Within r²SCAN+rVV10, C6H8N10S2Zn (P-1) is found to have a Pugh ratio (K/G) of 3.93, a longitudinal wave speed c_L of 3.23 km s⁻¹, a transverse wave speed c_T of 1.41 km s⁻¹, a Debye sound velocity v_D of 1.59 km s⁻¹, a Debye temperature of 210 K and a minimum lattice thermal conductivity κ_min of 0.66 W/(m K).
TaPd2Te3 (P21/m) was studied in r²SCAN+rVV10, where its L* value equals 71, its CIELAB red-green coordinate a* equals -2, its CIELAB yellow-blue coordinate b* equals -1 and its chroma C* equals 2.
NbV3Te8 (Cm) was studied in r²SCAN+rVV10 (remark: metallic, and in good metals electrons carry most of the heat), where its Pugh ratio (K/G) equals 1.91, its longitudinal wave speed c_L equals 2.81 km s⁻¹, its transverse wave speed c_T equals 1.56 km s⁻¹, its Debye sound velocity v_D equals 1.74 km s⁻¹, its Debye temperature equals 173 K and its minimum lattice thermal conductivity κ_min equals 0.37 W/(m K).
H2TeO4 (P21/c, no. 14) was studied in r²SCAN+rVV10, where its electron effective mass m* equals 0.59 m_0.
CuCN2 (Cmcm, no. 63) was studied in r2SCAN, where its electron effective mass m* equals 0.79 m_0.
K2ThSi3O9 (P63/m, no. 176) was studied in r2SCAN, where its average net Bader charge per K atom equals 0.89 e, its average net Bader charge per Th atom equals 2.88 e, its average net Bader charge per Si atom equals 3.32 e and its average net Bader charge per O atom equals -1.63 e.
Within r2SCAN, SnAs2O4 (P21/c, no. 14) is found to have a formation energy of -1.3 eV/atom.
Li2Ga3SbO8 (R-3m, no. 166) was studied in r2SCAN, where its NN Ga–O separation equals 1.96 Å, its NN Li–O separation equals 1.98 Å and its NN Sb–O separation equals 2.00 Å.
C14H10N2O (P21, no. 4) was studied in HSE06, where its computed E_g (direct) equals 2.97 eV and its computed band gap including spin-orbit coupling equals 2.96 eV.
Within r²SCAN+rVV10, C14H16N2O2 (C2/c, no. 15) is found to have an energy above the convex hull of 183 meV per atom, a cohesive energy (E_coh) of 4.88 eV/atom and a ρ of 1.38 g/cm^3.
Within r2SCAN, ErNiGa (Pnma, no. 62) is found to have an occupation n_4p per Ga atom of 2.5 and a normalized first moment of the occupied Ga 4p projected density of states about E_F of -2.52 eV.
Within r2SCAN, AgInTeS4 (Imma, no. 74) is found to have a V_zz at the Te nucleus of -2.75 ×10²¹ V/m² and a quadrupole asymmetry parameter for tellurium of 0.40.
MgPd6Pt (Fm-3m, no. 225) was studied in r2SCAN, where its density of states at the Fermi energy including spin-orbit interaction equals 1.26 per eV per atom.
Rb2KSbS4 (I-42m, no. 121) was studied in r²SCAN+SOC, where its r2SCAN+SOC band gap equals 2.65 eV.
Sb(SeO3)2 (R3) was studied in r²SCAN+rVV10, where its occupation n_2p per O atom equals 4.7 and its normalized first moment of the occupied O 2p projected density of states about E_F equals -4.62 eV.
Within r²SCAN+rVV10, Na3CrTi2Te6 (C2/m, no. 12) is found to have a V/N of 27 Å³ per atom.